{"compound": "CsK2InCl4", "space_group": "P2/m, #10", "method": "PET-OMAD-S (machine-learned potential)", "polycrystalline shear modulus in the Voigt-Reuss-Hill approximation [GPa]": 7.93, "Young's modulus (Voigt–Reuss–Hill average) [GPa]": 20.60, "VRH Poisson's ratio": 0.298, "aggregate compressional wave velocity VP [km/s]": 3.064, "aggregate shear-wave velocity VS [km/s]": 1.644, "θD from the mean sound velocity [K]": 170.3}
{"compound": "HfTi2N2", "space_group": "Immm", "method": "PET-OMat-S (machine-learned potential)", "polycrystalline shear modulus in the Voigt-Reuss-Hill approximation [GPa]": 111.7, "Young's modulus (Voigt–Reuss–Hill average) [GPa]": 281.4, "VRH Poisson's ratio": 0.259, "aggregate compressional wave velocity VP [km/s]": 6.532, "aggregate shear-wave velocity VS [km/s]": 3.724, "θD from the mean sound velocity [K]": 531.5}
{"compound": "Hg4STe2Se", "space_group": "Cm", "method": "Stillinger-Weber (force field)", "polycrystalline shear modulus in the Voigt-Reuss-Hill approximation [GPa]": 15.33, "Young's modulus (Voigt–Reuss–Hill average) [GPa]": 41.61, "ω_max(Γ) of the simulation cell [cm-1]": 325.3, "mixing enthalpy with respect to Cm Hg4SSe3 and Cm Hg4STe3 [meV/atom]": 3.667, "VRH Poisson's ratio": 0.357, "aggregate compressional wave velocity VP [km/s]": 2.916}
{"compound": "ordered In0.25Ga0.25Al0.5N", "space_group": "Amm2, #38", "method": "PET-OMAD-S (machine-learned potential)", "polycrystalline shear modulus in the Voigt-Reuss-Hill approximation [GPa]": 84.24, "Young's modulus (Voigt–Reuss–Hill average) [GPa]": 217.3, "VRH Poisson's ratio": 0.290, "HV (empirical estimate) [GPa]": 12.72, "aggregate compressional wave velocity VP [km/s]": 7.438, "aggregate shear-wave velocity VS [km/s]": 4.048}
{"compound": "Y2GeS", "space_group": "R-3m", "method": "PET-OMat-S (machine-learned potential)", "polycrystalline shear modulus in the Voigt-Reuss-Hill approximation [GPa]": 38.35, "Young's modulus (Voigt–Reuss–Hill average) [GPa]": 97.24, "elastic stiffness constant C11 [GPa]": 110.7, "elastic stiffness constant C12 [GPa]": 48.84, "elastic stiffness constant C13 [GPa]": 47.88, "elastic stiffness constant C33 [GPa]": 117.5}
{"compound": "MgCoB", "space_group": "P4/nmm", "method": "PET-OMat-S (machine-learned potential)", "polycrystalline shear modulus in the Voigt-Reuss-Hill approximation [GPa]": 74.56, "Young's modulus (Voigt–Reuss–Hill average) [GPa]": 180.0, "elastic stiffness constant C11 [GPa]": 239.5, "elastic stiffness constant C12 [GPa]": 62.68, "elastic stiffness constant C13 [GPa]": 64.97, "elastic stiffness constant C33 [GPa]": 113.4}
{"compound": "Mn3FeRh2", "space_group": "P4/mmm, #123", "method": "SevenNet-0 (machine-learned potential)", "polycrystalline shear modulus in the Voigt-Reuss-Hill approximation [GPa]": 83.77, "Young's modulus (Voigt–Reuss–Hill average) [GPa]": 221.8, "elastic stiffness constant C11 [GPa]": 253.8, "elastic stiffness constant C12 [GPa]": 153.5, "elastic stiffness constant C13 [GPa]": 200.5, "elastic stiffness constant C33 [GPa]": 333.1}
{"compound": "RbNa2P", "space_group": "R-3m", "method": "BEEF-vdW", "polycrystalline shear modulus in the Voigt-Reuss-Hill approximation [GPa]": 9.77, "Young's modulus (Voigt–Reuss–Hill average) [GPa]": 23.71, "elastic stiffness constant C11 [GPa]": 50.27, "elastic stiffness constant C12 [GPa]": 11.69, "elastic stiffness constant C13 [GPa]": 1.53, "elastic stiffness constant C33 [GPa]": 16.28}
{"compound": "ScAuO", "space_group": "P4/nmm, #129", "method": "DFT (PBEsol)", "polycrystalline shear modulus in the Voigt-Reuss-Hill approximation [GPa]": 34.19, "Young's modulus (Voigt–Reuss–Hill average) [GPa]": 92.78, "elastic stiffness constant C11 [GPa]": 153.1, "elastic stiffness constant C12 [GPa]": 106.2, "elastic stiffness constant C13 [GPa]": 81.96, "elastic stiffness constant C33 [GPa]": 134.2}
{"compound": "Ge3As4", "space_group": "Fd-3m", "method": "PET-OMat-S (machine-learned potential)", "polycrystalline shear modulus in the Voigt-Reuss-Hill approximation [GPa]": 12.49, "Young's modulus (Voigt–Reuss–Hill average) [GPa]": 34.87, "elastic stiffness constant C11 [GPa]": 63.15, "elastic stiffness constant C12 [GPa]": 52.05, "elastic stiffness constant C44 [GPa]": 21.31, "ω_max(Γ) of the simulation cell [cm-1]": 217.9}
{"compound": "Y3Tl3ZrTe8", "space_group": "R-3m", "method": "PET-OMAD-S (machine-learned potential)", "polycrystalline shear modulus in the Voigt-Reuss-Hill approximation [GPa]": 19.44, "Young's modulus (Voigt–Reuss–Hill average) [GPa]": 47.65, "elastic stiffness constant C11 [GPa]": 56.80, "elastic stiffness constant C12 [GPa]": 13.54, "elastic stiffness constant C13 [GPa]": 18.65, "elastic stiffness constant C33 [GPa]": 45.64}
{"compound": "ordered In0.2Ga0.6Al0.2N", "space_group": "R3m, #160", "method": "SevenNet-l3i5 (machine-learned potential)", "polycrystalline shear modulus in the Voigt-Reuss-Hill approximation [GPa]": 79.29, "Young's modulus (Voigt–Reuss–Hill average) [GPa]": 204.3, "elastic stiffness constant C11 [GPa]": 293.6, "elastic stiffness constant C12 [GPa]": 106.0, "elastic stiffness constant C13 [GPa]": 78.60, "elastic stiffness constant C33 [GPa]": 332.4}
{"compound": "SnPb5Te6", "space_group": "P-31m, #162", "method": "DFT-LDA", "polycrystalline shear modulus in the Voigt-Reuss-Hill approximation [GPa]": 22.33, "Young's modulus (Voigt–Reuss–Hill average) [GPa]": 57.70, "ω_max(Γ) of the simulation cell [cm-1]": 110.8, "VRH Poisson's ratio": 0.292, "aggregate compressional wave velocity VP [km/s]": 3.043, "aggregate shear-wave velocity VS [km/s]": 1.649}
{"compound": "Na2LiRhCl6", "space_group": "R3, #146", "method": "DFT (PBEsol)", "polycrystalline shear modulus in the Voigt-Reuss-Hill approximation [GPa]": 8.74, "Young's modulus (Voigt–Reuss–Hill average) [GPa]": 22.14, "elastic stiffness constant C11 [GPa]": 36.55, "elastic stiffness constant C12 [GPa]": 12.76, "elastic stiffness constant C13 [GPa]": 7.23}
{"compound": "WNbRuNi", "space_group": "Pmmm", "method": "PET-OMat-S (machine-learned potential)", "polycrystalline shear modulus in the Voigt-Reuss-Hill approximation [GPa]": 83.32, "Young's modulus (Voigt–Reuss–Hill average) [GPa]": 224.1, "VRH Poisson's ratio": 0.345, "aggregate compressional wave velocity VP [km/s]": 5.336, "aggregate shear-wave velocity VS [km/s]": 2.596, "θD from the mean sound velocity [K]": 354.8}
{"compound": "CaPdGa6", "space_group": "P4/mmm", "method": "MACE-MPA-0 (machine-learned potential)", "polycrystalline shear modulus in the Voigt-Reuss-Hill approximation [GPa]": 21.99, "Young's modulus (Voigt–Reuss–Hill average) [GPa]": 58.52, "elastic stiffness constant C11 [GPa]": 83.26, "elastic stiffness constant C12 [GPa]": 32.63, "elastic stiffness constant C13 [GPa]": 49.03, "elastic stiffness constant C33 [GPa]": 98.37}
{"compound": "ordered GaAs0.8Sb0.2", "space_group": "I-4, #82", "method": "PET-OMat-S (machine-learned potential)", "polycrystalline shear modulus in the Voigt-Reuss-Hill approximation [GPa]": 36.79, "Young's modulus (Voigt–Reuss–Hill average) [GPa]": 90.35, "elastic stiffness constant C11 [GPa]": 97.11, "elastic stiffness constant C12 [GPa]": 30.53, "elastic stiffness constant C13 [GPa]": 38.24, "elastic stiffness constant C33 [GPa]": 90.09}
{"compound": "Zn2SO", "space_group": "Pm, #6", "method": "MACE-MPA-0 (machine-learned potential)", "polycrystalline shear modulus in the Voigt-Reuss-Hill approximation [GPa]": 32.80, "Young's modulus (Voigt–Reuss–Hill average) [GPa]": 87.28, "ω_max(Γ) of the simulation cell [cm-1]": 433.6, "mixing enthalpy with respect to R3m ZnO and R3m ZnS [meV/atom]": 66.29, "VRH Poisson's ratio": 0.330, "aggregate compressional wave velocity VP [km/s]": 5.261}
{"compound": "ordered In0.5Al0.5Sb0.75As0.25", "space_group": "P-4m2, #115", "method": "SevenNet-l3i5 (machine-learned potential)", "polycrystalline shear modulus in the Voigt-Reuss-Hill approximation [GPa]": 16.84, "Young's modulus (Voigt–Reuss–Hill average) [GPa]": 44.91, "elastic stiffness constant C11 [GPa]": 71.93, "elastic stiffness constant C12 [GPa]": 27.33, "elastic stiffness constant C13 [GPa]": 36.10, "elastic stiffness constant C33 [GPa]": 60.81}
{"compound": "cubic perovskite cesium magnesium chloride", "method": "PET-MAD-S 1.6 (machine-learned potential)", "polycrystalline shear modulus in the Voigt-Reuss-Hill approximation [GPa]": 23.83, "Young's modulus (Voigt–Reuss–Hill average) [GPa]": 58.35, "elastic stiffness constant C11 [GPa]": 62.89, "elastic stiffness constant C12 [GPa]": 21.50, "elastic stiffness constant C44 [GPa]": 26.17, "VRH Poisson's ratio": 0.225}
{"compound": "HfTa2N", "space_group": "P4/nmm, #129", "method": "PET-OMat-S (machine-learned potential)", "polycrystalline shear modulus in the Voigt-Reuss-Hill approximation [GPa]": 82.96, "Young's modulus (Voigt–Reuss–Hill average) [GPa]": 219.2, "elastic stiffness constant C11 [GPa]": 286.3, "elastic stiffness constant C12 [GPa]": 148.1, "elastic stiffness constant C13 [GPa]": 164.0, "elastic stiffness constant C33 [GPa]": 322.2}
{"compound": "MgAu3B", "space_group": "Pm-3m, #221", "method": "MACE-MPA-0 (machine-learned potential)", "polycrystalline shear modulus in the Voigt-Reuss-Hill approximation [GPa]": 10.75, "Young's modulus (Voigt–Reuss–Hill average) [GPa]": 31.19, "elastic stiffness constant C11 [GPa]": 172.8, "elastic stiffness constant C12 [GPa]": 72.45, "elastic stiffness constant C44 [GPa]": 0.63, "VRH Poisson's ratio": 0.451}
{"compound": "ScW2B6", "space_group": "P6/mmm, #191", "method": "PET-OMat-S (machine-learned potential)", "polycrystalline shear modulus in the Voigt-Reuss-Hill approximation [GPa]": 165.2, "Young's modulus (Voigt–Reuss–Hill average) [GPa]": 409.3, "elastic stiffness constant C11 [GPa]": 527.6, "elastic stiffness constant C12 [GPa]": 103.7, "elastic stiffness constant C13 [GPa]": 198.3, "elastic stiffness constant C33 [GPa]": 319.7}
{"compound": "NaAgIn2Se3Te", "space_group": "P1, #1", "method": "SevenNet-l3i5 (machine-learned potential)", "polycrystalline shear modulus in the Voigt-Reuss-Hill approximation [GPa]": 8.77, "Young's modulus (Voigt–Reuss–Hill average) [GPa]": 23.73, "ω_max(Γ) of the simulation cell [cm-1]": 197.0, "VRH Poisson's ratio": 0.353, "aggregate compressional wave velocity VP [km/s]": 2.857, "aggregate shear-wave velocity VS [km/s]": 1.362}
{"compound": "ordered AlAs0.25Sb0.75", "space_group": "P3m1, #156", "method": "DFT (PBEsol)", "polycrystalline shear modulus in the Voigt-Reuss-Hill approximation [GPa]": 29.75, "Young's modulus (Voigt–Reuss–Hill average) [GPa]": 75.97, "elastic stiffness constant C11 [GPa]": 99.76, "elastic stiffness constant C12 [GPa]": 38.54, "elastic stiffness constant C13 [GPa]": 29.13}
{"compound": "ZrVPb", "space_group": "I4/mmm, #139", "method": "PET-MAD-S 1.6 (machine-learned potential)", "polycrystalline shear modulus in the Voigt-Reuss-Hill approximation [GPa]": 40.96, "Young's modulus (Voigt–Reuss–Hill average) [GPa]": 108.8, "elastic stiffness constant C11 [GPa]": 129.1, "elastic stiffness constant C12 [GPa]": 97.52, "elastic stiffness constant C13 [GPa]": 77.14, "elastic stiffness constant C33 [GPa]": 191.9}
{"compound": "Ra2CdSeO6", "space_group": "Fm-3m, #225", "method": "DFT (PBEsol)", "polycrystalline shear modulus in the Voigt-Reuss-Hill approximation [GPa]": 57.14, "Young's modulus (Voigt–Reuss–Hill average) [GPa]": 147.7, "elastic stiffness constant C11 [GPa]": 179.3, "elastic stiffness constant C12 [GPa]": 88.50, "elastic stiffness constant C44 [GPa]": 66.62, "VRH Poisson's ratio": 0.293}
{"compound": "IrRhP2S2", "space_group": "P21, #4", "method": "DFT (PBEsol)", "polycrystalline shear modulus in the Voigt-Reuss-Hill approximation [GPa]": 124.3, "Young's modulus (Voigt–Reuss–Hill average) [GPa]": 308.7, "ω_max(Γ) of the simulation cell [cm-1]": 464.0, "mixing enthalpy with respect to P213 IrPS and P213 RhPS [meV/atom]": -0.406, "VRH Poisson's ratio": 0.241, "aggregate compressional wave velocity VP [km/s]": 6.810}
{"compound": "Li2InBS4", "space_group": "I-4, #82", "method": "MACE-MPA-0+D3(BJ) (machine-learned potential)", "polycrystalline shear modulus in the Voigt-Reuss-Hill approximation [GPa]": 23.30, "Young's modulus (Voigt–Reuss–Hill average) [GPa]": 61.50, "elastic stiffness constant C11 [GPa]": 81.01, "elastic stiffness constant C12 [GPa]": 35.51, "elastic stiffness constant C13 [GPa]": 50.91, "elastic stiffness constant C33 [GPa]": 75.92}
{"compound": "CaSc2ZrO6", "space_group": "R3, #146", "method": "MACE-MPA-0+D3(BJ) (machine-learned potential)", "polycrystalline shear modulus in the Voigt-Reuss-Hill approximation [GPa]": 69.32, "Young's modulus (Voigt–Reuss–Hill average) [GPa]": 180.0, "elastic stiffness constant C11 [GPa]": 268.6, "elastic stiffness constant C12 [GPa]": 130.6, "elastic stiffness constant C13 [GPa]": 88.78, "elastic stiffness constant C33 [GPa]": 207.2}
{"compound": "zinc-blende SnC", "space_group": "F-43m", "method": "r2SCAN meta-GGA", "polycrystalline shear modulus in the Voigt-Reuss-Hill approximation [GPa]": 92.86, "Young's modulus (Voigt–Reuss–Hill average) [GPa]": 227.2, "ω_max(Γ) of the simulation cell [cm-1]": 639.2, "mixing enthalpy (reference states: C and Sn, both in space group Fd-3m) [meV/atom]": 696.7, "VRH Poisson's ratio": 0.223, "aggregate compressional wave velocity VP [km/s]": 6.219}
{"compound": "LiTaOsGe", "space_group": "F-43m", "method": "PET-OMat-S (machine-learned potential)", "polycrystalline shear modulus in the Voigt-Reuss-Hill approximation [GPa]": 86.57, "Young's modulus (Voigt–Reuss–Hill average) [GPa]": 224.5, "elastic stiffness constant C11 [GPa]": 251.5, "elastic stiffness constant C12 [GPa]": 150.6, "elastic stiffness constant C44 [GPa]": 124.3, "VRH Poisson's ratio": 0.297}